First-principles data

formula, method, remark, result
film of orthorhombic CuTe(001) on orthorhombic BaTiO3(100), r2SCAN+rVV10 with HSE06 band edges, this method failed a lab check: a barrier's change between two metals on one substrate, electron barrier 2.82 eV; hole barrier 0.70 eV
hexagonal WC(10-10) on top of orthorhombic SrHfO3(010), r2SCAN+rVV10, -, shortest distance across 2.26 Å; interface dipole 1.34 eV
"crystalline Ni electrode on ZrO2, interfacial oxygen 2 nm⁻²", DFT-r2SCAN, a learned potential made the glass; this method failed its lab check, effective work function 4.791 eV
hexagonal MoS2(0001)/hexagonal LaSeF(0001) heterointerface, r2SCAN+rVV10 with HSE06 band edges, -, valence offset (film less substrate) -0.99 eV; conduction offset (film less substrate) -1.99 eV
hexagonal Re(10-11) on top of cubic ZnS(110), r2SCAN+rVV10, -, shortest distance across 2.30 Å; interface dipole 1.07 eV
O-terminated diamond(110)–Mg interface, r2SCAN with HSE06 band edges, this method failed its lab check, electron barrier 3.83 eV; hole barrier 1.47 eV
hexagonal Ti(10-11) on top of cubic NbIr3(100), r2SCAN+rVV10, -, work of separation 6.79 J/m²; shortest distance across 2.45 Å; contact potential -0.86 eV
cubic TaIr3(100) on top of orthorhombic Ba2In2O5(100), r2SCAN+rVV10, this method failed a lab check: work of separation, work of separation 2.11 J/m²